DFT results

| compound | symmetry | case | theory | remark | result |
|---|---|---|---|---|---|
| wurtzite AlN | P63mc | Be on Al's site next to Mg on Al's site, in its lowest form at each charge | r²SCAN | the pair may not be bound; not checked against measurements | ΔV_rel (q = -2, EF = EV) 1.4 Å³; ΔV_rel (q = -2, EF = EC) -12.1 Å³; dE_f/dε_∥ ((001) biaxial strain, tension positive, charge state -2, EF = E_VBM) -257 meV/%; strain derivative of the defect formation energy for uniaxial stress along [100] (tensile strain positive), charge state -2, EF at the VBM, minimum over defect orientations -94 meV/%; maximum strain derivative of the defect formation energy over orientations, uniaxial tension along [100], charge state -2, Fermi level at the VBM -89 meV/% |
| niobium trialuminide | I4/mmm | Rh diffusion via vacancies, occupying the Al lattice site, associated with a missing Al atom | r²SCAN | not checked against measurements | solute–vacancy binding energy (positive = attractive) -0.22 eV |